Computed values

Calculations on MgIn2SiN4 (I-42m, No. 121) with r2SCAN yield an average electron effective mass of 0.21 m_e. With HSE06, we obtain for the (010) surface of La3Ga2Ge4 (C2/m) (8.5 Å film) an average DOS within approximately ±0.2 eV of the Fermi level of 0.311 states/eV per atom. Calculations on rocksalt InAs (110) (8.0 Å film) with LDA (remark: doubtful: it includes the strain energy of another functional's geometry) yield a surface formation energy of 0.70 J/m^2. In the lab, InAs (F-43m) shows a surface energy of 0.43 J/m² (single crystal, (110) face, indentation). With HSEsol, we obtain for ThSe (110) (Pm-3m, No. 221) (5.1 Å film) (remark: doubtful) an average DOS within approximately ±0.2 eV of the Fermi level of 0.587 states/eV per atom. With LDA, we obtain for neutral V_Cl (site 5 of 7) in TlBi2Cl7 (P-1, No. 2) (40-atom cell) a calculated max. energy gap near EF of 2.319 eV and a calculated gap between the highest occupied and lowest unoccupied levels of 0.147 eV. Calculations on neutral Ga_In (site 1 of 2) in In2Ga3BAs6 (Pmm2, No. 25) (24-atom cell) with HSE06 yield a calculated max. energy gap near EF of 0.794 eV and a calculated gap between the highest occupied and lowest unoccupied levels of 0.794 eV. With r2SCAN+D3(BJ), we obtain for neutral Hf_Ti (site 2 of 2) in HfTi4MoN6 (C2/m, No. 12) (36-atom cell) an average DOS within approximately ±0.4 eV of the Fermi level of 0.369 states/eV per atom. Calculations on the (100) surface of CaCo2BP (I4mm) (5.4 Å film) with v2-sregTM yield a work function Φ of 4.09 eV. Calculations on CrAl (100) (P4/nmm, No. 129) (11.9 Å film) with HSE06 yield a calculated band gap of 0.00 eV. Calculations on MgGa2GeN4 (I-42m, No. 121) with PBEsol (remark: without LO-TO splitting) yield a highest-frequency Γ mode without LO–TO splitting of 708 cm⁻¹. Calculations on Cu4Cd2Si2Te3S5 (Pm, No. 6) with r2SCAN yield a calculated band gap of 0.56 eV. With r2SCAN, we obtain for Au3Ag7 (C2/m, No. 12) an average volume per atom of 17.4 Å3/atom.